We ran DFT (PBE) on WMoB4 in P-3m1 (P-3m1 order with 0% unlike pairs) (remark: doubtful: it includes the strain energy of another functional's geometry) and found that its E − E(P-3m1 order, 14% unlike pairs) is 2.199 meV atom⁻¹.